First-principles data

formula, case, theory, remark, adsorption energy (negative if bound) [eV]
"SiCl₄ on the clean, siloxane-closed (0001) surface of α-quartz SiO₂", "non-dissociative adsorption, θ = 0.70 nm⁻²", rev-vdW-DF2//r²SCAN+rVV10, not checked against measurements, -0.30